{"compound": "Ni₂ThSi₂", "space_group": "I4/mmm, no. 139", "system": "element: Si, hole: whole", "method": "r2SCAN, with a whole hole", "first inflection of the Si K edge with a whole hole [eV]": 1838.6, "first peak of the Si K edge with a whole hole [eV]": 1843.4, "cross-section at the first peak of the Si K edge with a whole hole [Mb]": 0.208, "tallest peak of the Si K edge with a whole hole [eV]": 1843.4}